Calculated properties

Task: estimate the HSE06 result for Li in an interstitial position neighboring a substitutional Li impurity at the Ga site (Li_i–Li_Ga) in wurtzite gallium(III) nitride (No. 186) (lowest-energy structure taken separately for each charge) (remark: not checked against measurements).
Answer: change in formation energy at a hydrostatic volume change of -1.5% (charge 0) 104 meV, change in formation energy at a hydrostatic volume change of +1.5% (charge 0) -109 meV, change in formation energy at -2% biaxial strain in the (001) plane (charge 0) 282 meV, change in formation energy at +2% biaxial strain in the (001) plane (charge 0) -317 meV, change in formation energy at -1% strain under uniaxial stress along [100] in the most favourable orientation (charge 0) 32 meV and change in formation energy at +1% strain under uniaxial stress along [100] in the most favourable orientation (charge 0) -61 meV

Task: estimate the PBE0-D3(BJ)//ωB97X-D3(BJ) (ωB97X-V for some structures) result for the protolytic elimination of HCl from WCl6 + H2O2 to form W(OOH)Cl5 in the gas phase (remark: the same calculation in ωB97M-V missed its lab check on activation energies).
Answer: activation enthalpy at 298 K (from separated reactants, singlet path) 77.5 kJ/mol

Q: What does r2SCAN+rVV10 give for one hydrogen atom on free-standing monolayer hexagonal BN with a four-atom pore made by removing one B and its three neighbours (at the transition state for permeation) (remark: bonds of the sheet break open)?
A: The net spin moment is 1 μB.

Task: estimate the HSE06 result for Co migration by the interstitial mechanism in theta-Al2O3 (C2/m) (path: the lowest for long-range travel along one line, charge 0) (remark: a rival form or path lies close; not checked against measurements).
Answer: migration volume (positive if pressure raises the barrier) 0.3 Å³